* (11-20) La2AgSi3 surface (space group P-6m2), 8.4 Å film: MVS work function Φ 3.6 eV
* WRh3 (space group Pmmn), (100) surface, 4.3 Å film: GGA-PBEsol electronic density of states near the Fermi level (within about 0.2 eV) 1.374 states/eV per atom
* SnSbSe3 (space group R-3): r2SCAN+rVV10 average volume per atom 28 Å3/atom
* (110) LaBiO2Se surface (space group P2_1/m), 10.3 Å film: TASK ionisation energy 5.1 eV